Computed values

Compound; Symmetry; Case; Functional; Calculated widest gap near the Fermi level [eV]; Calculated gap between filled and empty levels [eV]
cubic copper(I) tetracyanoborate; P4̄3m, no. 215; bromine on the nitrogen site, 1 out of 16; HSE06 hybrid DFT; 2.330; 2.330